First-principles data

Q: What does SCAN give for monoclinic In₆Sn (C2/m) (under biaxial strain of +1.5% in the (001) plane) (remark: doubtful: the k-mesh, or the interpolation on it, may be too coarse)?
A: The density of states within about 0.2 eV of the Fermi energy is 0.422 states/eV per atom.

Q: What does PBE give for tetragonal PbSiGe₂ (P4̄m2) (+2.4% [100] uniaxial strain) (remark: doubtful)?
A: The density of states within about 0.2 eV of the Fermi energy is 0.094 states/eV per atom.

Task: estimate the WC result for cubic iridium monosilicide (F4̄3m).
Answer: density of states within about 0.2 eV of the Fermi energy 0.373 states/eV per atom and average Fermi velocity 8.353 10⁵ m/s

Q: What does PBE give for orthorhombic TaMoRuCo (Pmmm)?
A: The density of states within about 0.2 eV of the Fermi energy is 1.072 states/eV per atom and the average Fermi velocity is 4.333 10⁵ m/s.

Task: estimate the LDA result for orthorhombic In₄S₃Te₃ (Immm) (P = 2 GPa).
Answer: density of states within about 0.2 eV of the Fermi energy 0.434 states/eV per atom

Q: What does LDA (VWN) give for HfTi2N3 (P-3m1)?
A: The density of states within about 0.2 eV of the Fermi energy is 0.352 states/eV per atom.

Q: What does r2SCAN give for cubic palladium monoantimonide (F4̄3m)?
A: The density of states within about 0.2 eV of the Fermi energy is 0.701 states/eV per atom and the total energy with respect to the P63/mmc structure is 392.7 meV atom⁻¹.

Q: What does AM05 give for cubic potassium hexachlorotantalate(IV) (Fm3̄m) (+3% [110] uniaxial strain)?
A: The density of states within about 0.2 eV of the Fermi energy is 0.839 states/eV per atom.

Task: estimate the PBEsol result for tetragonal NaSr₂SiBr (P4mm).
Answer: density of states within about 0.2 eV of the Fermi energy 0.184 states/eV per atom

Q: What does LDA give for hexagonal tantalum(III) nitride (P6̄m2) (constrained to the WN lattice)?
A: The density of states within about 0.2 eV of the Fermi energy is 0.035 states/eV per atom.

Task: estimate the r2SCAN result for trigonal W₂MoTaN₄ (P3m1).
Answer: density of states within about 0.2 eV of the Fermi energy 0.307 states/eV per atom

Task: estimate the PBEsol result for orthorhombic WNb₃ (Pmma) (constrained to the WMo₃ lattice).
Answer: density of states within about 0.2 eV of the Fermi energy 0.895 states/eV per atom

Q: What does r2SCAN+D3(BJ) give for MoVS2Te2 (P3m1)?
A: The density of states within about 0.2 eV of the Fermi energy is 0.156 states/eV per atom, the electron spin polarization in an energy window around EF is -36.45 % and the largest on-site spin moment is 0.842 Bohr magnetons.

Q: What does PBEsol give for bcc elemental magnesium?
A: The density of states within about 0.2 eV of the Fermi energy is 0.424 states/eV per atom.

Task: estimate the PBEsol result for tetragonal Re₆SiGeC₂ (P4/mmm).
Answer: density of states within about 0.2 eV of the Fermi energy 0.980 states/eV per atom

Task: estimate the PBEsol result for fluorite-type germanium(IV) oxide (remark: doubtful).
Answer: density of states within about 0.2 eV of the Fermi energy 0.026 states/eV per atom and total energy with respect to the P3221 structure 577.7 meV atom⁻¹

Q: What does LDA give for trigonal HgGe₂SnTe₅ (P3m1)?
A: The density of states within about 0.2 eV of the Fermi energy is 0.577 states/eV per atom.

Task: estimate the LDA (VWN) result for C49 hafnium digermanide.
Answer: density of states within about 0.2 eV of the Fermi energy 0.277 states/eV per atom

Q: What does WC give for TmNiBi (F-43m) (remark: doubtful: the run may have ended in a false, metastable or unconverged electronic or spin state)?
A: The density of states within about 0.2 eV of the Fermi energy is 5.069 states/eV per atom, the average Fermi velocity is 0.480 10⁵ m/s, the electron spin polarization in an energy window around EF is -90.55 % and the largest on-site spin moment is 1.487 Bohr magnetons.

Task: estimate the PBEsol result for rhombohedral zinc metagermanate (R3m) (constrained to the ZnSiO₃ lattice).
Answer: density of states within about 0.2 eV of the Fermi energy 0.132 states/eV per atom

Q: What does PBE+D3(BJ) give for monoclinic HgPBr (Cm) (under biaxial strain of +0.75% in the (001) plane)?
A: The density of states within about 0.2 eV of the Fermi energy is 0.105 states/eV per atom, the strain energy Es is 0.836 meV atom⁻¹ and the avg. in-plane stress (+ = tension) is 0.671 GPa.

Task: estimate the r2SCAN+rVV10 result for TiPtS2Se2 (C2/m) (remark: doubtful).
Answer: density of states within about 0.2 eV of the Fermi energy 0.084 states/eV per atom

Q: What does vdW-DF-C09 give for rhombohedral SnGe₃ (R3m) (+1% biaxial (0001) strain at constant perpendicular cell length)?
A: The density of states within about 0.2 eV of the Fermi energy is 0.062 states/eV per atom.

Q: What does LDA give for tetragonal Sr₂ZrRuO₆ (I4/m) (+1.5% [100] uniaxial strain, lateral dimensions fixed)?
A: The density of states within about 0.2 eV of the Fermi energy is 0.304 states/eV per atom, the electron spin polarization in an energy window around EF is -76.64 % and the largest on-site spin moment is 1.316 Bohr magnetons.

Task: estimate the LDA result for tetragonal AgLiMnS₂ (I4̄m2) (constrained to the AgLiZnS₂ lattice).
Answer: density of states within about 0.2 eV of the Fermi energy 0.432 states/eV per atom, electron spin polarization in an energy window around EF 19.21 % and largest on-site spin moment 3.720 Bohr magnetons

Task: estimate the PW91 result for rhombohedral RhCo (R3̄m) (under biaxial strain of +1.2% in the (112̄0) plane).
Answer: density of states within about 0.2 eV of the Fermi energy 1.565 states/eV per atom, average Fermi velocity 3.424 10⁵ m/s, electron spin polarization in an energy window around EF -27.74 %, largest on-site spin moment 1.830 Bohr magnetons, strain energy Es 4.590 meV atom⁻¹ and avg. in-plane stress (+ = tension) 4.766 GPa

Task: estimate the LDA result for rhombohedral Zr₃CN (R3̄) (under biaxial strain of -1% in the (0001) plane).
Answer: density of states within about 0.2 eV of the Fermi energy 0.706 states/eV per atom

Q: What does PBEsol give for Ag (Fm-3m) (+1.2% uniaxial strain along [110]) (remark: doubtful: the differences between the cells may be largely numerical noise or rounding)?
A: The density of states within about 0.2 eV of the Fermi energy is 0.278 states/eV per atom and the average Fermi velocity is 13.85 10⁵ m/s.

Task: estimate the PBEsol result for rhombohedral ReIrCu₂As₆ (R3̄) (P = 4 GPa).
Answer: density of states within about 0.2 eV of the Fermi energy 0.607 states/eV per atom

Task: estimate the PBEsol result for tetragonal SrCaTa₂O₆ (I4̄2m) (under biaxial strain of -1.5% in the (110) plane).
Answer: density of states within about 0.2 eV of the Fermi energy 0.255 states/eV per atom, strain energy Es 8.574 meV atom⁻¹ and avg. in-plane stress (+ = tension) -7.532 GPa

Q: What does PBEsol give for NiFe (P-6m2) (-2.4% uniaxial strain along [1-100]) (remark: doubtful)?
A: The density of states within about 0.2 eV of the Fermi energy is 0.892 states/eV per atom.

Q: What does GFN1-xTB (tight binding) give for PbSi3C2Ge2 (P3m1)?
A: The density of states within about 0.2 eV of the Fermi energy is 0.230 states/eV per atom.